DFT results

compound	symmetry	method	remark	energy relative to the composition-weighted average of LaAlO3 and LaInO3 in their R-3c forms [meV/atom]
La2AlInO6	R-3	M06-SX	doubtful: it includes the strain energy of another functional's geometry	26.73